DFT-r2SCAN predicts that La3Co2B2N3 [I4/mmm] has a nearest neighbours (B–N) of 1.48 Å, a nearest neighbours (Co–B) of 2.11 Å and a nearest neighbours (La–N) of 2.55 Å.

DFT-r2SCAN predicts that Sr2PtGa3 [Fmmm] has a mean Bader basin volume (Sr) of 20.1 Å³, a mean Bader basin volume (Pt) of 32.7 Å³ and a mean Bader basin volume (Ga) of 25.9 Å³.

r2SCAN+rVV10 gives Rb2Na3TlI6 [C2/m] an energy above hull of 19 meV/atom, a cohesive energy of 2.75 eV/atom, a density of 4.27 g/cm³ and a formation energy with spin-orbit coupling of -1.382 eV/atom.

DFT-r2SCAN predicts that CrFeRh6 [P4/mmm] has an electrons per atom (filled shells, Cr 3d) of 4.9, a band centre from the Fermi level (filled shells, Cr 3d) of -2.33 eV, an electrons per atom (filled shells, Fe 3d) of 6.4, a band centre from the Fermi level (filled shells, Fe 3d) of -3.58 eV, an electrons per atom (filled shells, Rh 4d) of 8.2 and a band centre from the Fermi level (filled shells, Rh 4d) of -2.99 eV.

r2SCAN+rVV10 predicts that Cm2TeS2 [P-3m1] has a distance to the next valence band of its spin of 0.20 eV.

DFT-r2SCAN gives FePt6Ga [P4/mmm] a states at the Fermi level per eV per atom of its element (Fe 3d) of 0.24, a states at the Fermi level per eV per atom of its element (Pt 5d) of 0.78, a states at the Fermi level per eV per atom of its element (Ga 4s) of 0.043 and a states at the Fermi level per eV per atom of its element (Ga 4p) of 0.13.

DFT-r2SCAN gives Nb6RuZn [Pm-3] a plasma frequency of 3.77 eV, a rms Fermi velocity of 4.26 ×10⁵ m/s and a resistivity times mean free path of 15.6 ×10⁻¹⁶ Ω m².

r2SCAN+rVV10 gives Au2BiSb2 [R-3m] a wavelength (dip in reflectance) of 530 nm and a reflectance (dip in reflectance) of 57 %.